DFT results

[HSE06] Zn2GeSiAs4 (space group I-4): computed smallest direct gap = 1.540 eV
[PBEsol] CaScP (space group P4/nmm): resistivity times mean free path, ρλ (in the basal plane) = 18.81 10⁻¹⁶ Ω m², resistivity times mean free path, ρλ (along c) = 27.04 10⁻¹⁶ Ω m², Poisson's ratio (Hill average) = 0.221, longitudinal speed of sound in a polycrystal = 6.327 km/s, transverse speed of sound in a polycrystal = 3.788 km/s, elastic Debye temperature = 450.0 K
[PBEsol] V2Ru (space group P-3m1), lattice fixed to that of Ta2Ru: computed band gap = 0.00 eV
[r2SCAN] HfZrMo4 (space group F-43m): volume = 18.1 Å³/atom
[WC] Zr3Te (space group P4/mmm) (remark: doubtful): mean Fermi velocity = 2.881 10⁵ m/s
[r2SCAN] Rb3K3TeS2Se3 (space group R3), +0.75% uniaxial strain along [1-100]: lowest optical phonon at the zone centre (negative if imaginary) = 43.12 cm⁻¹
[HSE06] Sr4Y3Sc5O16 (space group Pm): electron effective mass = 0.78 m_e
[PBEsol] Ta10NbV (space group C2/m): density of states within about 0.4 eV of the Fermi level = 1.358 states/eV per atom, shear modulus (Hill average) = 62.82 GPa, Young's modulus (Hill average) = 170.9 GPa, Poisson's ratio (Hill average) = 0.361, longitudinal speed of sound in a polycrystal = 4.290 km/s, transverse speed of sound in a polycrystal = 2.003 km/s
[SevenNet-l3i5 (machine-learned potential)] Rb2LiZrOF5 (space group I4mm): bulk modulus = 36 GPa
[r2SCAN] Al4Nb7Mo (space group I4/mmm): lowest optical phonon at the zone centre (negative if imaginary) = 65.17 cm⁻¹
[PBEsol] scheelite ZrGeO4, biaxial ε_∥ = -0.8%, (100) plane: lowest optical phonon at the zone centre (negative if imaginary) = 160.3 cm⁻¹
[LDA+U] ZnCdSn2P3As (space group P1), biaxial ε_∥ = +1%, (001) plane: computed smallest direct gap = 0.231 eV
[PET-OMat-S (machine-learned potential)] MgTaPt2 (space group P4/mmm) (remark: without LO-TO splitting): highest zone-center phonon = 289 cm-1
[r2SCAN] Eu4SSe2Te (space group Cmmm): density of states within about 0.2 eV of the Fermi level = 1.364 states/eV per atom, spin polarisation near the Fermi level = 99.43 %, largest spin moment on one atom = 6.882 μB
[PBEsol] Mg5SSe4 (space group Immm), at 2 GPa: volume = 19.1 Å³/atom
[PET-OMat-S (machine-learned potential)] LaFe2SbAs (space group Cmcm): bulk modulus = 95 GPa